{"formula": "MgRh4NiIn2", "sg": "P4/mmm", "case": "neutral Rh vacancy, 32-atom cell", "xc": "r2SCAN", "mean radial displacement of the defect's first coordination shell (positive outward) [Å]": -0.022, "maximum host-atom displacement [Å]": 0.166}
{"formula": "TiPt3Ag2", "sg": "P2/m", "xc": "EAM (force field)", "remark": "doubtful: it relaxed to a cell whose proportions differ from the given one's by over 8%", "V/N [A^3/atom]": 15.6}
{"formula": "rhombohedral YRuCo2Ga4", "sg": "R-3m, no. 166", "case": "(10-10) surface plane, d_slab = 3.5 Å", "xc": "HSE12s", "remark": "doubtful", "E_vac − E_F [eV]": 4.01}
{"formula": "tetragonal LaPdGaN", "sg": "P4/nmm, no. 129", "case": "neutral La vacancy, pure-element reservoirs, 32-atom supercell", "xc": "r²SCAN+SOC", "E_f [eV]": 4.38}
{"formula": "TiAgAl2", "sg": "P4/mmm", "case": "neutral Ti vacancy, 32-atom cell", "xc": "r2SCAN", "average DOS within approximately ±0.4 eV of the Fermi level [states/eV per atom]": 0.450}
{"formula": "rhombohedral IrCo7Si8", "sg": "R3, no. 146", "case": "Fe substituting for Co (site 3 of 3), substitution level 1/14", "xc": "r²SCAN+rVV10", "remark": "doubtful: it includes the strain energy of another functional's geometry", "substitutional energy [eV]": 0.58}
{"formula": "tetragonal Fe2Co", "sg": "I4/mmm, no. 139", "case": "neutral Fe vacancy, 27-atom supercell", "xc": "PBEsol", "remark": "doubtful", "net spin magnetic moment per cell [μB]": 59.41}
{"formula": "hexagonal PbSe (lead monoselenide)", "sg": "P6_3/mmc, no. 194", "measured": "PbSe (Fm-3m): formation enthalpy -102.9 kJ/mol, or -0.5332 eV/atom (298 K)", "xc": "BLYP", "remark": "doubtful: it includes the strain energy of another functional's geometry", "formation energy per atom [eV per atom]": -0.55}
{"formula": "Ga2BN3", "sg": "Amm2", "xc": "r²SCAN+rVV10", "electron band mass [m0]": 0.41}
{"formula": "tetragonal Rb2GeBr2I2", "sg": "I4/mmm, no. 139", "case": "(100) surface plane, d_slab = 13.6 Å", "xc": "TM", "electron affinity [eV]": 3.51}
{"formula": "trigonal Pd7Au2", "sg": "P-31m, no. 162", "case": "neutral Au vacancy, supercell of 27 atoms, under gold-rich conditions", "xc": "MACE-MPA-0 (machine-learned potential)", "E_f [eV]": 1.26}
{"formula": "hexagonal Mg15Sb", "sg": "P-6m2, no. 187", "case": "neutral Sb antisite on the Mg site (site 2 of 5), supercell of 48 atoms, under antimony-rich conditions", "xc": "PET-OMat-S (machine-learned potential)", "E_f [eV]": -0.51}
{"formula": "hexagonal TiTaAl", "sg": "P6_3/mmc, no. 194", "case": "(10-10) surface plane, d_slab = 15.8 Å", "xc": "r2SCAN", "average DOS within approximately ±0.2 eV of the Fermi level [states/eV per atom]": 0.616}
{"formula": "tetragonal NbRh2Zn", "sg": "I4/mmm, no. 139", "xc": "PBEsol+DMFT", "largest screened d-shell local moment in the paramagnetic phase [μB]": 0.076, "highest instantaneous on-site magnetic moment of the d electrons [μB]": 1.701, "quasiparticle mass renormalisation": 1.109}
{"formula": "monoclinic In2GaP3", "sg": "Cm, no. 8", "case": "neutral In vacancy (site 3 of 4), 36-atom supercell", "xc": "r2SCAN", "mean radial displacement of the defect's first coordination shell (positive outward) [Å]": -0.224, "maximum host-atom displacement [Å]": 0.344}
{"formula": "orthorhombic Ca2Ir4InGe3", "sg": "C222, no. 21", "case": "Cu substituting for Ge (5-fold site), substitution level 1/9", "xc": "r2SCAN", "average DOS within approximately ±0.4 eV of the Fermi level [states/eV per atom]": 0.389}